monoclinic Rb$_{2}$Cu$_{2}$HfTe$_{4}$ (C2/m, no. 12) by PET-OMat-S (machine-learned potential) → incompressibility 29 GPa
tetragonal Ba$_{2}$RuMgN (P4/mmm, no. 123) by SevenNet-0 (machine-learned potential) → incompressibility 45 GPa
tetragonal CdPbAs$_{2}$ (I$\bar{4}$2d, no. 122) by GGA-PBEsol → incompressibility 49 GPa
cubic PdBr$_{2}$ (Pa$\bar{3}$, no. 205) by PET-OMat-S (machine-learned potential) → incompressibility 59 GPa
monoclinic CsIBr (C2/m, no. 12), C2/m chemical order, 100% hetero-pairs by MACE-MPA-0 (machine-learned potential) → incompressibility 7 GPa
trigonal Li$_{2}$C$_{2}$N$_{2}$TeSe (P3m1, no. 156) by MACE-MPA-0 (machine-learned potential) → incompressibility 19 GPa
triclinic CdCuGe$_{2}$P$_{3}$As (P1, no. 1) by MACE-MPA-0 (machine-learned potential) → incompressibility 64 GPa
trigonal SrCu$_{2}$PbSb$_{2}$ (P$\bar{3}$m1, no. 164) by GGA-PBEsol → incompressibility 58 GPa
cubic Hf$_{4}$Rh$_{4}$Sb$_{3}$As (P$\bar{4}$3m, no. 215) by GGA-PBEsol → incompressibility 160 GPa
monoclinic SnSi$_{4}$O$_{9}$ (C2, no. 5) by r²SCAN → incompressibility 130 GPa
MnFe3Ni12 (P4/mmm) by PET-OMat-S (machine-learned potential) → incompressibility 166 GPa
trigonal CdHg$_{5}$S$_{5}$Se (P3m1, no. 156) by r²SCAN → incompressibility 57 GPa
orthorhombic Ru$_{3}$PtAl$_{4}$ (Pmmm, no. 47) by HSE → incompressibility 224 GPa
L12-ordered Cu$_{3}$Ag by GGA-PBEsol → incompressibility 149 GPa
tetragonal Zr$_{2}$CoPtCu$_{2}$In$_{2}$ (P$\bar{4}$m2, no. 115) by MACE-MPA-0 (machine-learned potential) → incompressibility 131 GPa
RaO (P63/mmc) by PET-MAD-S 1.6 (machine-learned potential) → incompressibility 66 GPa